First-principles data

According to PBEsol on HSE06 geometries, a divacancy (V2) (V_Si–V_Si) in diamond cubic silicon (charge +1, spin 1/2, about C2h symmetry, nucleus: Si with 4 Si at 2.35 to 2.37 Å, 5.91 Å from the atom with the most spin, mean of 4 alike) (remark: the ground state is unsure; not the lowest state that a search found; the isotropic part lacks core polarization) has an isotropic ²⁹Si hyperfine coupling a of -6.88 MHz and an axial ²⁹Si hyperfine coupling b (A∥ = a + 2b) of -1.28 MHz.